Calculated properties

With an optimally tuned hybrid (PBE-based), we obtain for Sn2SI2 [C2/m] a tuned short-range Hartree–Fock exchange fraction of 35.9 % and a spread of the Wannier function used for tuning of 3.09 Å². With an optimally tuned hybrid (PBE-based), we obtain for CsRb2OCl [I4/mcm] a tuned short-range Hartree–Fock exchange fraction of 22.9 % and a spread of the Wannier function used for tuning of 1.76 Å². With an optimally tuned hybrid (PBE-based), we obtain for RbSc(SO4)2 [P-3c1] a tuned short-range Hartree–Fock exchange fraction of 42.7 % and a spread of the Wannier function used for tuning of 3.09 Å². With an optimally tuned hybrid (PBE-based), we obtain for TlMgVO4 [R3] a tuned short-range Hartree–Fock exchange fraction of 21.6 % and a spread of the Wannier function used for tuning of 1.13 Å². With an optimally tuned hybrid (PBE-based), we obtain for Rb2Li2GeO4 [P-1] a tuned short-range Hartree–Fock exchange fraction of 29.2 % and a spread of the Wannier function used for tuning of 1.96 Å². With an optimally tuned hybrid (PBE-based), we obtain for BiCdO2I [Amm2] a tuned short-range Hartree–Fock exchange fraction of 37.3 % and a spread of the Wannier function used for tuning of 2.78 Å². Calculations on KTlS2 [I4/mcm] with an optimally tuned hybrid (PBE-based) yield a tuned short-range Hartree–Fock exchange fraction of 25.2 % and a spread of the Wannier function used for tuning of 2.02 Å². Calculations on Cs2MgHgF6 [Fm-3m] with an optimally tuned hybrid (PBE-based) yield a tuned short-range Hartree–Fock exchange fraction of 39.9 % and a spread of the Wannier function used for tuning of 0.60 Å². With an optimally tuned hybrid (PBE-based), we obtain for tetragonal BiOI [P4/nmm] a tuned short-range Hartree–Fock exchange fraction of 34.4 % and a spread of the Wannier function used for tuning of 3.27 Å². Calculations on InAl2P3 [P3m1] with an optimally tuned hybrid (PBE-based) yield a tuned short-range Hartree–Fock exchange fraction of 23.8 % and a spread of the Wannier function used for tuning of 3.29 Å². With an optimally tuned hybrid (PBE-based), we obtain for vacancy-ordered double perovskite Cs2PtI6 a tuned short-range Hartree–Fock exchange fraction of 39.5 % and a spread of the Wannier function used for tuning of 4.18 Å². With an optimally tuned hybrid (PBE-based), we obtain for Ba2GaTaO6 [Fm-3m] a tuned short-range Hartree–Fock exchange fraction of 23.4 % and a spread of the Wannier function used for tuning of 1.46 Å².